Calculated properties

At the r²SCAN+rVV10 with the gap of HSE06, with independent particles level, Hg$_{3}$As$_{4}$O$_{8}$ in P2$_{1}$/c, No. 14 shows a film's extinction coefficient k at 193 nm of 1.10 and a film's refractive index n at 193 nm of 2.19. At the r2SCAN meta-GGA level, ZrSn$_{2}$O$_{6}$ in C2/m, No. 12 shows a bulk modulus of 142 GPa.